Simulation summary

| Compound | Symmetry | System | Theory | Remark | Result |
|---|---|---|---|---|---|
| hexagonal GaN | - | Ca_{Ga}-P_{N} complex, q = +1 | r2SCAN meta-GGA | - | QTAIM charge of a single Ga atom 3.5 Å away from the defect centre 1.61 e; average partial charge from Bader analysis of 2 nitrogen atoms 3.6 Å away from the defect center -1.60 e; QTAIM charge of a single N atom 3.8 Å away from the defect centre -1.60 e; average partial charge from Bader analysis of 2 gallium atoms 4.1 Å away from the defect center 1.62 e; QTAIM charge of a single Ga atom 5.3 Å away from the defect centre 1.53 e; QTAIM charge of a single N atom 5.6 Å away from the defect centre -1.60 e |
| splitting of surface-bound N2H4 into 2 surface-bound NH2 fragments on the (110) face of molybdenum already carrying 1.1 C6H6 per square nanometer | - | in-plane cell area 1.75 nm² | r2SCAN+rVV10//rev-vdW-DF2 | the same calculation in rev-vdW-DF2 missed its lab check on clean surfaces' barriers | reaction barrier measured from the adsorbed reactant 0.52 eV; reverse barrier height, Eb,rev, from products at infinite separation on the surface 3.41 eV |
| wurtzite AlN | P63mc | Mg on Al's site next to a vacancy of Al, net spin 2 μB at charge 0 and 3 μB at charge -1 | DD-r2SCAN | the spin is unsure; may be a broken-symmetry spin state; such values missed their lab check | lattice relaxation energy in charge state 0, starting from the relaxed structure of charge state -1 0.73 eV; S (q = 0, from the q = -1 geometry) 11; effective phonon energy ħΩ in charge state 0, along the 0/-1 configuration coordinate 55 meV; lattice relaxation energy in charge state -1, starting from the relaxed structure of charge state 0 0.54 eV; S (q = -1, from the q = 0 geometry) 8.3; effective phonon energy ħΩ in charge state -1, along the 0/-1 configuration coordinate 51 meV |
| amorphous In-Ga oxide (In:Ga = 1:2) | - | O atom (bonded to 3 Ga; 3.93 Å from the defect) at an O vacancy (charge 0; the missing O was bonded to 1 In and 2 Ga; nearest metals Ga at 1.5 Å, In at 1.9 Å, Ga at 2.4 Å, In at 3.2 Å and Ga at 3.6 Å) | r2SCAN meta-GGA | such values missed their lab check; a learned potential made the glass | C_Q(¹⁷O) 5.62 MHz; EFG asymmetry parameter η 0.19 |
| TiSi | Pnma | Li diffusion by exchange with a vacancy, substituting for Si, with an Si vacancy partner, cell setting b < c < a | RPBE on r2SCAN geometries | not checked against measurements | solute–vacancy binding energy (positive = attractive) -0.03 eV |
| a single V adatom on Ir(111) | - | - | transition-state theory on PBEsol with r2SCAN+rVV10's prefactor | the same calculation in r2SCAN+rVV10 missed its lab check on barriers | jump rate per path along the easiest diffusion direction at 25 °C 9300 s⁻¹; jump rate per path along the easiest diffusion direction at 100 °C 550000 s⁻¹; jump rate per path along the easiest diffusion direction at 250 °C 5.9e+07 s⁻¹; jump rate per path along the easiest diffusion direction at 400 °C 7.8e+08 s⁻¹ |
| amorphous In-Ga-Zn-O (In:Ga:Zn = 3:1:1) | - | O atom (bonded to 2 In and 1 Zn; 2.91 Å from the defect) at an O vacancy (charge 0; the missing O was bonded to 3 In; nearest metals In at 1.7 Å, In at 1.9 Å, In at 2.0 Å, In at 3.6 Å and Zn at 3.7 Å) | LAK on r2SCAN geometries | such values missed their lab check; a learned potential made the glass | C_Q(¹⁷O) -4.62 MHz |
| PbS | Fm-3m | (111) cleavage, split across an interplanar gap of 1.73 Å, exposing lead on one face and sulfur on the opposite face | r2SCAN+rVV10 on r2SCAN geometries | not checked against measurements; may depend on the slab's thickness | ideal work of separation to form two surfaces relaxed with (1×1) periodicity 2.45 J m-2; sum of the unrelaxed surface energies of the two cleavage faces (γ1 + γ2) 3.31 J m-2 |
| HfSiO4 | I41/amd | B on Si's site next to La on Hf's site, in its lowest form at each charge | r2SCAN meta-GGA | the supercell may bias an open shell's anisotropy; not checked against measurements | P_min (q = -1, EF at VBM), lowest principal value of the elastic dipole tensor Pij (P > 0 for expansion) 14.7 eV; intermediate principal value of the force dipole tensor (elastic dipole, positive for dilation of the crystal) in the -1 charge state, EF at the valence band top 16.0 eV; maximum principal elastic dipole, charge -1, EF − E_VBM = 0 (positive for expansion) 17.9 eV |
| amorphous ternary oxide containing indium and zinc in a mole ratio of 2 to 1 | - | In atom (bonded to 6 O; 3.64 Å from the defect) at interstitial H (charge +1; as a hydroxyl; nearest metals Zn at 2.4 Å, In at 2.5 Å, Zn at 2.5 Å, In at 2.9 Å and Zn at 3.1 Å) | HSE06 on r2SCAN geometries | such values missed their lab check, which had only other elements; a learned potential made the glass | ¹¹⁵In quadrupolar coupling constant C_Q 103 MHz |
| Ge | Fd-3m | substitutional Ti on the Ge site at a perfect screw dislocation, Burgers vector 1/2⟨110⟩, line along ⟨110⟩, core structure: glide set, reconstructed with a double period, one defect per 16.1 Å of line | HSE06 on r2SCAN geometries | the same calculation in r2SCAN missed its lab check in Si; the clean core has a lower form, which was corrected for; an electronic state is unsure | binding energy to the dislocation (positive = attractive) at a Fermi level 0.17 eV above the VBM 1.19 eV; binding energy to the dislocation (positive = attractive) at a Fermi level 0.42 eV above the VBM 1.39 eV |
| amorphous ternary oxide containing indium and gallium in a mole ratio of 1 to 1 | - | O atom (bonded to 1 In and 2 Ga at 1.91 to 2.11 Å), quenched, defect-free, sample ID 7 | LAK on r2SCAN geometries | such values missed their lab check; a learned potential made the glass | C_Q(¹⁷O) 3.97 MHz |
| hydroxylated (-111) facet of m-HfO2 bearing 2.3 terminal and 2.3 bridging OH groups plus 2.3 adsorbed H2O per nm² | - | Hf atom (in C12H33HfN4; bonded to 4 N, and to 2 O of the surface) of reacted Hf(NEtMe)4 (turned into C12H33HfN4 (with H from the slab, on Hf and O)), at a coverage of 0.76/nm² | HSE06 ΔSCF on r2SCAN+rVV10 geometries | its lab check passed, but had no case like this; other products may be lower; less sure for a transition metal in a compound | Hf 4f7/2 relative binding energy (substrate line set to zero) -0.06 eV |
| bare Ru(0001) surface | - | band of the symmetric N-C stretch of CH3 bonded to N (4 modes per cell) at the reacting site after the step Hf(NMe2)4 → Hf(NMe2)3* + NMe2*, in-plane cell area of 1.0 nm² | r2SCAN+rVV10 | such values missed their lab check in r2SCAN+rVV10; the product may have lower forms | minimum harmonic wavenumber among the band's modes 918 cm^-1; harmonic wavenumber of the highest mode in the band 960 cm^-1 |
| amorphous ternary oxide containing gallium and zinc in a mole ratio of 2 to 1 | - | O atom (neighbours Ga at 1.83 Å (which has 4 O), Ga at 1.85 Å (4 O), Zn at 1.97 Å (4 O); 3.06 Å from the defect) at an O vacancy (charge +2; the missing O was bonded to 3 Ga; nearest metals Ga at 2.7 Å, Ga at 2.7 Å, Ga at 3.3 Å, Zn at 3.3 Å and Ga at 3.3 Å) | r2SCAN meta-GGA | such values missed their lab check; a learned potential made the glass | C_Q(¹⁷O) 5.72 MHz; EFG asymmetry parameter η 0.61 |
| pristine Co(0001) | - | ordered monolayer of the phosphonic acid C10H6F17O3P (R-PO(OH)2 → RPO3H* + ½ H2, R = 1H,1H,2H,2H-perfluorodecyl), 3.17 molecules per square nanometre, with 1 in the computational cell | rev-vdW-DF2 | this kind of calculation missed its lab check | height of the monolayer's topmost atom above that of the uncoated surface, excluding hydrogen atoms 13.7 Å |
| aqueous cleavage of the Zn-O bond of Zn(OH)(H2O)2-OGa(OH)2(H2O) (a cluster model of an oxide of In, Ga, Zn or Sn, such as IGZO or ITO) by water | - | microsolvated by 3 additional waters, hydrolysis in pure water | LC-ωPBE-D3(BJ)/SMD//B3LYP-D4 | this method missed its lab check; includes the metal's uptake of water; the metal may hold too few waters; forms with a further bridge, which can be much lower, were left out | relative Gibbs energy of the post-reaction complex (25 °C, separated reactants as zero) 7.7 kJ/mol |
| zinc-blende GaAs | - | Be_{Ga}-Si_{Ga} complex, charge 0, Cs symmetry, atom: the defect's Si, with 4 As as neighbours | r2SCAN meta-GGA | - | largest wavenumber from the one-atom partial Hessian (rest of the lattice frozen) 343 cm^-1; second-highest vibrational wavenumber from the single-atom partial Hessian (all other atoms frozen) 339 cm^-1; lowest vibrational wavenumber from the single-atom partial Hessian (all other atoms frozen) 336 cm^-1 |
| zinc-blende SiGe | F-43m | P_{Ge}-V_{Si} complex, ordered-alloy cell, N↑ − N↓ equivalent to 2 μB with defect charge -1 and 1 μB with defect charge -2 | HSE06 hybrid DFT | the spin is unsure; such barriers missed their lab check, and real ones can be far lower | ΔEb for e⁻ capture (Marcus), initial charge state -1 0.01 eV; nonradiative hole capture barrier in the Marcus approximation, charge state -2 before capture 0.77 eV |
| Ni | Fm-3m | (001)[110] shear loading, all other σij = 0 | RPBE | - | τ_true(γ = 1.4%) 1.67 GPa; τ_true(γ = 3.5%) 4.13 GPa; τ_true(γ = 7%) 7.89 GPa; τ_true(γ = 10.5%) 11.0 GPa; τ_true(γ = 14%) 13.3 GPa |
| α-cristobalite SiO2(101) surface with 4.9 single silanol groups/nm² | - | reaction O-H* + Sn(OMe)4 → O-Sn(OMe)3* + MeOH (first ligand exchange), in-plane supercell area of 1.63 nm² | rev-vdW-DF2//r2SCAN+rVV10 | r2SCAN+rVV10 missed its lab check on barriers | activation energy from the adsorbed state 0.36 eV; transition state energy ETS referenced to the non-interacting reactants -1.10 eV; reverse barrier height measured from the adsorbed product state 0.44 eV; overall kinetic barrier (largest E_later − E_earlier over all pairs of states, counting desorption) 0.69 eV |
| Ti(0001) with a terrace I density of 3.4 per nm² | - | etch step *TiI + *I → TiI2(g) (the Ti is an adatom, and takes I from the terrace), surface area of 1.19 nm² per cell | r2SCAN+rVV10 | not checked against measurements; r2SCAN+rVV10's magnetism here may be an artefact; the saddle may be that of another motion | E_act 0.05 eV |
| hexagonal La2O3(0001), initially bare, with 5.8 O per nm² each replaced by 2 F | - | surface area of 1.20 nm² per cell | r2SCAN+rVV10 | a rebuilt layer, which a real surface needn't reach; the slab may be too thin | shift of the vacuum level from the unmodified surface, relative to the potential deep in the slab -0.32 eV |
| GaSb | F-43m | [111] tensile test at a constant confining pressure of 4 GPa, other stresses relaxed, stress and strain measured from the hydrostatically compressed state | r2SCAN meta-GGA | - | minimum Ga–Sb distance at maximum stress among atoms that are neighbors in the unstrained crystal 2.64 Å; maximum Ga–Sb bond length at peak stress (bonds as defined in the unstrained crystal) 3.02 Å |
| etch reaction of SiH(OH)2-SiH3 with NH4⁺/F⁻ (silicon cluster model, Si-Si bond breaking, aqueous) | - | associative route in 1 M pre-associated etchant with 3 extra explicit solvent waters | ωB97M-V/SMD//B3LYP-D4 | this method missed its lab check | electronic energy change from the isolated reactants to the product complex -147.5 kJ/mol |
| bare W(110) surface | - | band of the Mo-C stretch of C bonded to Mo and O (mixed with the skeletal bend at C bonded to Mo and O; 2 modes per cell) at the reacting site after the step Mo(CO)6 → Mo(CO)5* + CO*, in-plane cell area of 1.1 nm² | GGA-PBEsol | such values missed their lab check in r2SCAN+rVV10; the product may have lower forms | intensity-weighted mean harmonic frequency 428 cm^-1 |
| Y(OH)F(H2O)–OY(OH)2(H2O) + H3O⁺(aq) (Y–O acid hydrolysis, Y2O3 cluster model) | - | hydrolysis in 1 M etchant with 3 extra explicit solvent waters | ωB97M-V/SMD//B3LYP-D4 | this method missed its lab check; includes the metal's uptake of water; the metal may hold too few waters; forms with a further bridge, which can be much lower, were left out | electronic complexation energy (reactant complex minus separated reactants) -219.8 kJ/mol |
| MoP(10-11) surface | P-6m2 | WC-type structure, 16.8 Å slab relaxed in a 1×1 surface cell, cleaved between planes 1.75 Å apart, Mo-terminated on one side and P-terminated on the other, on the Mo-terminated face, for the Mo atom 2.47 Å below the topmost atom | r2SCAN meta-GGA | r2SCAN probably overstates the clean faces' magnetism | outward displacement from the ideal bulk position -0.11 Å; in-plane displacement from the bulk position 0.09 Å; Bader charge 0.71 e; minimum Mo-P distance 2.377 Å; magnetic moment on the atom 0.07 μB |
| dissociation of adsorbed CoCl2 into adsorbed CoCl and Cl on the I-covered, Si-terminated CoSi2(111) surface (6.3 I nm⁻²) | - | in-plane cell area 1.12 nm² | rev-vdW-DF2 | this method missed its lab check on clean surfaces' barriers; the layer rearranges into a lower form than its reference; the layer has a lower arrangement that the search missed; the saddle has no imaginary mode on a rigid slab; counts from the reactant's rearranged layer; the top may be too high, as its layer is in a higher form than the reactant's | reaction barrier measured from the adsorbed reactant 0.90 eV |
| interstitial O atom in the vicinity of the a-Al2O3/a-SiO2 interface | - | distance to interface 2 = 5.5 Å, in a-Al2O3, CN(O) = 1 at q = +2, CN(Al) = 2 at q = -2 | HSE06 hybrid DFT | one site in one model; includes a wider rearrangement of the stack; the defect moves or rebonds away from this site; not converged with the cell's size; its depth differs with its charge; this method missed its lab check; includes rebonding | ΔQ = (Σ mi ΔR_i²)^½ between charge states 0 and -2 33.4 amu^½ Å |
| bixbyite In2O3 | Ia-3 | C on O's site next to Ti on In's site, in its lowest form at each charge | HSE06 hybrid DFT | not checked against measurements | change in defect formation energy at -1.5% volumetric strain under hydrostatic deformation, charge state +1, Fermi level at the VBM -48 meV; change in defect formation energy at +1.5% volumetric strain under hydrostatic deformation, charge state +1, Fermi level at the VBM 42 meV; change in defect formation energy at -2% biaxial strain in the (001) plane, most favorable orientation, charge state +1, Fermi level at the VBM -176 meV; change in defect formation energy at +2% biaxial strain in the (001) plane, most favorable orientation, charge state +1, Fermi level at the VBM -24 meV; formation energy at -1% strain under [110] uniaxial stress relative to the unstrained crystal, charge state +1, energetically most favourable orientation, Fermi level at the valence band maximum -57 meV; formation energy at +1% strain under [110] uniaxial stress relative to the unstrained crystal, charge state +1, energetically most favourable orientation, Fermi level at the valence band maximum -25 meV |
| a-InGaZnO4 model prepared by cooling at 270 K/ps | - | O atom (of those within 4 Å) whose 1s level changes most at an O vacancy (charge +2) | r2SCAN with half a core hole | such values missed their lab check; a learned potential made the glass; some sites aren't minima in HSE06; some sites include a lasting rearrangement of the glass | 34-site average of the O K-shell photoabsorption threshold Eth (0.25 Mb crossing, 1 eV smearing, calibrated to the experimental ZnO peak position) 531.85 eV; O K-edge onset (σ = 0.25 Mb, 1 eV broadening, calibrated to expt. ZnO peak, min. of 34 sites) 530.31 eV; max E_onset of the O K edge (34 sites, σ_abs = 0.25 Mb, broadening 1 eV, aligned to exp. ZnO peak) 532.87 eV; O K-edge onset std. dev. (1σ, 34 sites) 0.66 eV; ⟨E_onset⟩ of O K-edge XAS over the 4 sites bound to 2 In and 1 Ga (σ = 0.25 Mb, 1 eV smearing, energy scale set by the measured ZnO peak) 531.21 eV; ⟨E_onset⟩ of O K-edge XAS over the 3 sites bound to 2 In and 2 Zn (σ = 0.25 Mb, 1 eV smearing, energy scale set by the measured ZnO peak) 531.66 eV |